{"formula": "Y₂IrTe", "sg": "R3m, no. 160", "xc": "r2SCAN+rVV10", "bulk resistivity times mean free path along the axis where the product is largest [×10⁻¹⁶ Ω m²]": 32.4}
{"formula": "Y₁₀Mg₃Ni", "sg": "P6₃/mmc, no. 194", "xc": "r²SCAN", "bulk resistivity times mean free path along the axis where the product is largest [×10⁻¹⁶ Ω m²]": 41.7}
{"formula": "Ba₂Mg₂Zn₁₅", "sg": "R-3m, no. 166", "xc": "r²SCAN", "bulk resistivity times mean free path along the axis where the product is largest [×10⁻¹⁶ Ω m²]": 20.4}
{"formula": "SrLa₂Au₂", "sg": "P4/mbm, no. 127", "xc": "r²SCAN", "bulk resistivity times mean free path along the axis where the product is largest [×10⁻¹⁶ Ω m²]": 20.2}
{"formula": "Pd₅Si", "sg": "C2/m, no. 12", "xc": "r²SCAN", "bulk resistivity times mean free path along the axis where the product is largest [×10⁻¹⁶ Ω m²]": 12.8}
{"formula": "La₆PdAg₅", "sg": "Cmmm, no. 65", "xc": "r²SCAN", "bulk resistivity times mean free path along the axis where the product is largest [×10⁻¹⁶ Ω m²]": 16.0}
{"formula": "Rh₃PdSn₂", "sg": "Cmmm, no. 65", "xc": "r²SCAN", "bulk resistivity times mean free path along the axis where the product is largest [×10⁻¹⁶ Ω m²]": 15.9}
{"formula": "ZnIn₂GaSn₂", "sg": "Ibam, no. 72", "xc": "r²SCAN", "bulk resistivity times mean free path along the axis where the product is largest [×10⁻¹⁶ Ω m²]": 12.7}
{"formula": "Sr₂ZnGa₇", "sg": "P-4m2, no. 115", "xc": "r²SCAN", "bulk resistivity times mean free path along the axis where the product is largest [×10⁻¹⁶ Ω m²]": 50.5}
{"formula": "LaY5Ag4", "sg": "P4/mmm", "xc": "r²SCAN", "bulk resistivity times mean free path along the axis where the product is largest [×10⁻¹⁶ Ω m²]": 30.0}
{"formula": "LaFeGe", "sg": "P4/nmm", "xc": "r²SCAN", "bulk resistivity times mean free path along the axis where the product is largest [×10⁻¹⁶ Ω m²]": 41.4}
{"formula": "CrRu₆Ir₂", "sg": "C2/m, no. 12", "xc": "r²SCAN", "bulk resistivity times mean free path along the axis where the product is largest [×10⁻¹⁶ Ω m²]": 11.4}
{"formula": "MoGa₂", "sg": "Cmcm, no. 63", "xc": "r²SCAN", "bulk resistivity times mean free path along the axis where the product is largest [×10⁻¹⁶ Ω m²]": 42.8}
{"formula": "NaHgSb", "sg": "P6₃mc, no. 186", "xc": "r2SCAN+rVV10", "bulk resistivity times mean free path along the axis where the product is largest [×10⁻¹⁶ Ω m²]": 393}
{"formula": "CaNi4P3", "sg": "P4/mmm", "xc": "r²SCAN", "bulk resistivity times mean free path along the axis where the product is largest [×10⁻¹⁶ Ω m²]": 13.9}
{"formula": "Ti₂Pt₉Sb", "sg": "P4/mmm, no. 123", "xc": "r²SCAN", "bulk resistivity times mean free path along the axis where the product is largest [×10⁻¹⁶ Ω m²]": 43.0}